At the BEEF-vdW level, Sn replacing In (Sn_In) (site 4 of 4) in As5In7Sb2 (#119) (1 in 14) shows a substitution energy of 0.63 eV.

According to DFT (PBEsol), WRu3SiGe (I4/mmm) has an atomic volume of 13.4 Å^3/atom.

According to r2SCAN meta-GGA, Pd4Ni4Sn3Ge (Cm) has an atomic volume of 15.2 Å^3/atom.

At the DFT (PBEsol) level, BeGe2MgP4 (#82) shows a stiffness matrix element C44 of 54.89 GPa, a ν_VRH of 0.269, a longitudinal sound velocity v_l (polycrystalline) of 6.475 km s⁻¹, a shear sound speed (polycrystalline) of 3.640 km s⁻¹ and an elastic Debye temperature θ_D of 447.8 K.